Calculated properties

| Crystal | Symmetry | Case | observed | Method | Remark | Valence band maximum below the vacuum level [eV] |
|---|---|---|---|---|---|---|
| GaN | - | (110) film, approx. thickness 8 Å, B instead of the outermost Ga | - | PBE | - | 6.03 |
| CdZnS2 | R3m | (11-20) surface, 8.0 Å film | - | PW91+U | - | 6.25 |
| Cd2SeTe | R3m | (11-20) surface, 6.7 Å film | - | LDA | - | 5.52 |
| B4N3P | #166 | sheet, 5-layer slab | - | r²SCAN | doubtful | 5.96 |
| Bi2Sb2SeS5 | - | sheet | - | LDA | - | 6.32 |
| chalcopyrite CuInS2 | I-42d | (110) surface, 5.8 Å film | CuInS2 (I-42d): ionisation energy = 5.05 eV | HSE06 | - | 5.94 |
| (010)-oriented LiBC5 surface | #38 | film 11.5 angstroms in thickness | - | RPBE | - | 5.13 |
| (010)-oriented ordered Sc0.6In0.4N surface | #71 | film 4.6 angstroms in thickness | - | PBE | - | 4.13 |
| Pb3SnO4 | #6 | sheet, layer number N = 1 | - | r²SCAN | doubtful | 5.17 |
| 2H-SiC | P63mc | (10-10) surface, 16.1 Å film, hydrogen-capped | - | HSE06@PBE | - | 5.51 |
| Bi2Se2Te | - | sheet | - | revPBE+D3(BJ) | - | 5.88 |
| (100)-oriented t-ZrO2 surface | - | film 3.6 angstroms in thickness | - | PW91 | - | 6.08 |
| Si3GeSn2 | I-4m2 | (100) surface, 4.1 Å film, hydrogen-capped | - | PW91 | - | 4.86 |
| (10-10)-oriented WZ InP surface | - | film 10.7 angstroms in thickness | InP (F-43m): ionisation energy = 5.7 eV (photoemission threshold) | PBE | - | 5.08 |
| BP | - | germanium replacing boron in a sheet, 1 of 16 replaced | - | optB86b-vdW | doubtful | 5.11 |
| SbGaSe2Te | - | sheet | - | PBE | doubtful | 4.26 |
| Sn2GeSe6 | C2/m | sheet, 2 layers | - | HSE06+D3(BJ) | - | 6.28 |
| (0001)-oriented α-quartz GeO2 surface | - | film 5.8 angstroms in thickness | - | PBE+D3(BJ) | - | 8.18 |
| AlTaO4 | P2/c | (001) surface, 9.8 Å film | - | PBEsol | - | 6.83 |
| (100)-oriented ordered Sn0.25Si0.75 surface | #31 | 4.0 Å thick hydrogen-passivated film | - | HSE06@PBE | - | 5.40 |
| ordered GaSe0.5S0.5 | #164 | sheet, layer number N = 1 | - | PBE+D3(BJ) | doubtful | 5.92 |
| (11-20)-oriented In4NP2As surface | #160 | film 4.0 angstroms in thickness | - | RPBE | - | 5.15 |
| W2MoTeS2Se3 | - | sheet | - | r²SCAN | doubtful | 5.62 |
| (100)-oriented ordered Ge0.5Si0.5O2 surface | #65 | film 12.3 angstroms in thickness | - | HSE06@PBE | - | 9.45 |
| (001)-oriented BaS2 surface | #63 | film 15.0 angstroms in thickness | - | PBEsol | - | 3.78 |
| Al2InGaTeSe3 | #8 | sheet, layer number N = 1 | - | optB88-vdW | doubtful | 6.03 |
| (100)-oriented GaAl2PAs2 surface | #44 | film 8.0 angstroms in thickness | - | RPBE+D3 | - | 5.32 |
| Pb3STe2 | I4/mmm | (100) surface, 11.1 Å film | - | r2SCANh | doubtful: the step to a band edge, which was taken from another method's bands, may not hold here | 4.75 |
| (100)-oriented YNbO4 surface | #4 | film 10.4 angstroms in thickness | - | PBE | - | 6.77 |
| BaZn2As2 | - | (101) film, ~8 Å thick, indexed on the ordered crystal's axes, outermost As replaced by P | - | PBEsol | - | 4.48 |
| Hg2SSe | Pmc21 | (110) surface, 7.4 Å film | - | LDA | - | 5.61 |
| (010)-oriented Pb3Sn2S5 surface | #12 | film 5.8 angstroms in thickness | - | LDA | - | 4.58 |